Simulation summary

When Co₈Pd (I4/mmm, no. 139) (compare: mixture) is calculated with DFT-LDA, the computed band gap in LDA is 0.00 eV.
We ran DFT-LDA on DyFe3Co2 (P6/mmm) (compare: mixture) (remark: 4f levels left out) and found that its computed band gap in LDA is 0.00 eV.